Within r2SCAN, a Zn atom (bonded to 4 O; 3.34 Å from the defect) at interstitial H (charge -1; as H on metal; nearest metals Zn at 1.7 Å, Zn at 2.0 Å, In at 2.0 Å, In at 2.8 Å and Zn at 3.3 Å) in amorphous InZnO_x (In/Zn = 1/2) (remark: not checked against measurements; a learned potential made the glass; it may ionize in a larger cell; usually not the lowest form at this charge; without the cell's charged background, about 0.2 eV higher per unit of positive charge; with the core hole its sign may differ) is found to have an initial-state Zn 1s binding-energy shift (relative to its element's mean in the defect-free film) of 0.12 eV and an initial-state Zn 1s binding-energy shift (relative to the same atom without the defect) of -0.25 eV. A nearest-neighbor N_As–S_As pair in gallium(III) arsenide (GaAs) (charge 0, spin 1/2, about Cs symmetry, nucleus: S with 4 Ga at 2.42 to 2.72 Å, part of the defect, 2.72 Å from the atom with the most spin) was studied in HSE06 (remark: this charge is never the stable one; probably depends on the cell's size; the isotropic part lacks core polarization), where its isotropic ³³S hyperfine coupling a equals 74.4 MHz and its axial ³³S hyperfine coupling b (A∥ = a + 2b) equals 2.62 MHz. The etch step *In + *OH + HF(g) + NH3(g) → *In-F + H2O(g) + NH3(g) (HF turning OH into H2O, with NH3 as the proton's relay) on hydroxylated C-type (bixbyite) In2O3(111) with 3.4 bridging OH per square nanometre (periodic slab with a lateral area of 1.78 nm²) was studied in r2SCAN+rVV10 (remark: not checked against measurements; a better way to the gas may need less; includes a rearrangement after desorption), where its desorption energy of both gaseous products equals 1.86 eV. thermal NiCp(NO)/O3 ALD of Ni on Ni(111) (doses: 10 Pa for 2 s then 100 Pa for 10 s, with 5 s purges) was studied in a mean-field microkinetic model on rev-vdW-DF2 (worse than guessing on published processes) (remark: this model missed its lab check; the growth of metal is probably false, as such processes give oxides; may miss an oxide, with no Hubbard U; the model has no sink for the precursor's carbon, so any that stays limits growth; saturation is unsure, as dense layers rebuild the surface; the precursor may go on decomposing, so the real window may end far lower; the film may be impure), where its lowest temperature of the ALD window (scanned from 50 to 400 °C) equals 250 °C. Within r2SCAN-D4//ωB97X-D3(BJ), the gas-phase ligand exchange PtH2(CH3)Cp + AlH3 → PtH3Cp + AlH2(CH3) (remark: not checked against measurements) is found to have a reaction enthalpy at 298 K of -72.5 kJ/mol. Within r2SCAN+rVV10, the reaction Zn-O + H2 → Zn-H + H-O of one molecule with one Zn-O bond in glassy ZnSnO3 (2 Å Zn–O bond, the one site taken for a low TS, attacked Zn neighbours 4 O, leaving O neighbours 1 Zn and 2 Sn, 102° and 117° to the bond, FS) (remark: a learned potential made the glass; other bonds change too; reducing the cations instead may be far more favourable) is found to have a Bader charge of the attacked Zn of 1.13 e, a Bader charge of the leaving O of -1.30 e, a Bader charge of the molecule's attacking H of -0.31 e and a Bader charge of the transferred H of 0.57 e. the reaction Rh(CH2CHCH2)(CO)2* → Rh(CO)2* + CH2CHCH2* on Si-terminated MnP-type RhSi(011) (axes b < a < c) precovered with 12.6 H per nm² (simulation cell of 1.58 nm² in the surface plane) was studied in harmonic transition-state theory on r2SCAN+rVV10//rev-vdW-DF2 (remark: the same calculation in rev-vdW-DF2 missed its lab check on clean surfaces' barriers; the layer rearranges into a higher form than its reference, and a lower one may exist; the surface itself rearranges; only an estimate, as no saddle converged; may be too fast, as any rise to the separated fragments isn't counted), where its log10 of the forward rate constant in s⁻¹ (200 °C) equals 8.0, its log10 of the forward rate constant in s⁻¹ (300 °C) equals 9.1 and its log10 of the forward rate constant in s⁻¹ (400 °C) equals 9.8. Within rev-vdW-DF2, the reaction CH2CCHCCH* → CH2CCH* + CHC* on Al-terminated NiAl(100) (remark: this method missed its lab check) is found to have an activation barrier from the adsorbed reactant of 1.37 eV and an energy of the transition state relative to the gas-phase reactant of -3.17 eV. Within r2SCAN+rVV10//rev-vdW-DF2, Al(CH3)2Cl* → Al(CH3)Cl* + CH3* on CH3-precovered (8.6 nm⁻²) Al/Sc-terminated Al3Sc(111) (simulation cell of 1.16 nm² in the surface plane) (remark: the same calculation in rev-vdW-DF2 missed its lab check on clean surfaces' barriers) is found to have an activation barrier from the adsorbed reactant of 2.20 eV and an energy of the transition state relative to the gas-phase reactant of 1.51 eV. Within optB88-vdW//rev-vdW-DF2, the reaction Ti(CH3)* → Ti(CH2)* + H* on Si/Ti-terminated Ti5Si3(0001) (remark: the same calculation in rev-vdW-DF2 missed its lab check; the program warned about an electronic state) is found to have an activation barrier from the adsorbed reactant of 0.83 eV. Ag on Al's site in zinc-blende AlP [F-43m] (with the pure elements as reservoirs) was studied in r2SCAN with HSE06 band edges + a polaron self-interaction correction (remark: not checked against measurements), where its formation energy with Fermi level in mid gap equals 3.41 eV and its most stable charge with Fermi level in mid gap equals -1 e. GaMe3 adsorbed on bare Si(111), with adatoms and rest atoms (2×2) (coverage 0.65 per nm², reacted: split into GaC2H6 (on Si) and CH3 (on Si), 1 Ga-C bond opened) was studied in RPBE-D3//r2SCAN+rVV10 (remark: the same calculation in r2SCAN+rVV10 missed its lab check; other products may be lower), where its reactive adsorption energy from the gas (negative if exothermic) equals -2.23 eV. the transition state of the gas-phase reaction HfCpCl3 + Si(NH2)(OSiH3)3 → Hf(NHSi(OSiH3)3)CpCl2 + HCl (singlet path; second reactant: a molecular model of an amino group on oxide; surface modeled: silicon oxynitride) was studied in ωB97X-D3(BJ) (remark: another of the model's groups binds in the highest saddle, which may lie too low), where its magnitude of the imaginary frequency equals 32 cm-1, its Hf-O distance (additional bond between the two reactants) equals 2.32 Å, its Hf-O Mayer bond order (additional bond between the two reactants) equals 0.30 and its total Hirshfeld charge on the first reactant's atoms equals 0.06 e. Within harmonic transition-state theory on r2SCAN+rVV10//rev-vdW-DF2, the reaction Al(CH3)2Cl* → Al(CH3)2* + Cl* on Al-terminated RuAl(100) precovered with 5.6 Cl per nm² (1.07 nm² cell) (remark: the same calculation in rev-vdW-DF2 missed its lab check on clean surfaces' barriers; the search may have missed a lower arrangement of the layer; only an estimate, as no saddle converged; may be too fast, as any rise to the separated fragments isn't counted) is found to have a log10 of the forward rate constant in s⁻¹ (200 °C) of -0.5, a log10 of the forward rate constant in s⁻¹ (300 °C) of 1.8 and a log10 of the forward rate constant in s⁻¹ (400 °C) of 3.5. the reaction cyclo[CH2CH2CH2CH2CHCH]* → cyclo[CH2CH2CH2CHCHCH]* + H* on Mo/Si-terminated tetragonal MoSi2(110) was studied in harmonic transition-state theory on r2SCAN+rVV10//rev-vdW-DF2 (remark: the same calculation in rev-vdW-DF2 missed its lab check on barriers), where its log10 of the forward rate constant in s⁻¹ (200 °C) equals 5.2, its log10 of the forward rate constant in s⁻¹ (300 °C) equals 6.6, its log10 of the forward rate constant in s⁻¹ (400 °C) equals 7.6, its log10 of the backward rate constant in s⁻¹ (300 °C, per site at unit coverages) equals 9.0 and its log10 of the reaction probability per collision from the gas (300 °C) equals 0.0. Ga-Sb bond breaking by OH⁻(aq) in GaSb modeled as a GaCl2(H2O)-SbH2 cluster (reactants plus 3 explicit H2O, etchant conc. 1 M, hydrolysis route) was studied in ωB97M-V/SMD//B3LYP-D4 (remark: this method missed its lab check; includes the metal's uptake of water; the metal may hold too few waters), where its Gibbs energy of the reactant complex relative to the separated reactants (25 °C) equals -62.1 kJ/mol, its Gibbs energy of the first transition state relative to the separated reactants (Ga-O forms and Ga-Sb breaks, 25 °C) equals 36.9 kJ/mol, its Gibbs energy of the intermediate relative to the separated reactants (with the bond broken and no new group other than water on the metal, 25 °C) equals 19.0 kJ/mol, its Gibbs energy of the second transition state relative to the separated reactants (H transfer, 25 °C) equals 27.2 kJ/mol and its Gibbs energy of the product complex relative to the separated reactants (25 °C) equals -50.4 kJ/mol. Within HSE06, a vacancy of Ti in anatase TiO2 [I41/amd] (net spin 2 μB at charge 0 and 1 μB at charge -1, in a metastable form at charge 0) (remark: one charge is never the lowest (negative U); such values missed their lab check) is found to have a relaxation energy (charge -1, from the geometry of charge 0) of 2.06 eV. Within r2SCAN, substitutional N on the O site in amorphous Ga-Zn-O (Ga:Zn = 1:2) (threefold O site in the pristine host with Ga at 1.77 Å and Zn at 1.90 and 1.96 Å, EF = EC, ½N2 and ½O2 as references) (remark: a learned potential made the glass; not checked against measurements, and a related check on crystals missed; one site in one model) is found to have a formation energy (charge +1) of 5.27 eV and a formation energy (charge -1) of 4.01 eV. Within r2SCAN, silicon on the gallium site at the undissociated screw dislocation in gallium(III) phosphide (GaP) [F-43m] (Burgers vector 1/2⟨110⟩, line along ⟨110⟩, core structure: glide set, reconstructed with a double period, one defect per 15.4 Å of line) is found to have a distance from Si to its nearest atom (at the core, charge +1) of 2.25 Å, a Löwdin charge of Si (at the core, charge +1) of 0.47 e, a distance of its best site from the core's centre (charge +1) of 4.4 Å and an excess Voronoi volume of its best site in the clean core (charge +1) of -3.0 %. Within r2SCAN+rVV10, the reaction O(g) → O(surface) on rearranged form of bare C54-TiSi2(001), after adsorbing 11.5 O per nm² (lateral cell area of 1.57 nm²) (remark: not checked against measurements; a rebuilt layer, which a real surface needn't reach; r2SCAN+rVV10's magnetism here may be an artefact) is found to have a mean reaction energy (from zero up to this coverage) of -7.04 eV. Within ωB97M-V//ωB97X-D3(BJ), gaseous LaCp2H (name: bis(cyclopentadienyl)hydridolanthanum) is found to have a H 1s share of the orbital emptied by vertical ionization of 58 %, a La 5d share of the orbital emptied by vertical ionization of 15 %, a C 2p share of the orbital emptied by vertical ionization of 14 %, a La 6s share of the orbital emptied by vertical ionization of 8 % and a root-mean-square radius of the orbital emptied by vertical ionization of 1.8 Å. Within harmonic transition-state theory on r2SCAN+rVV10//rev-vdW-DF2, the reaction Al(CH3)3* → Al(CH3)2* + CH3* on Al-terminated Al3Ta(110) precovered with 17.2 Al per nm² (1.4 nm² cell) (remark: the same calculation in rev-vdW-DF2 missed its lab check on clean surfaces' barriers; the surface itself rearranges) is found to have a log10 of the forward rate constant in s⁻¹ (200 °C) of 9.1, a log10 of the forward rate constant in s⁻¹ (300 °C) of 9.7, a log10 of the forward rate constant in s⁻¹ (400 °C) of 10.1, a log10 of the backward rate constant in s⁻¹ (300 °C, per site at unit coverages) of 10.5 and a log10 of the reaction probability per collision from the gas (300 °C) of -1.1. Within RPBE, a 3-atom Sn cluster on Ru(0001), with a full layer of H in fcc hollows (lowest form found, unreacted with the surface) (remark: the same calculation in r2SCAN+rVV10 missed its lab check; a cluster reacted with the surface in this method) is found to have a binding energy per atom against free atoms (positive if bound) of 2.79 eV. Within r2SCAN, cleavage along the (111) plane of Cu3Pt [Pm-3m] (L1₂ structure, cleaved between planes 2.13 Å apart, both faces terminated by mixed Cu–Pt layers) is found to have a density of broken bonds of 51.1 per nm² and a longitudinal elastic stiffness along the plane's normal of 307 GPa.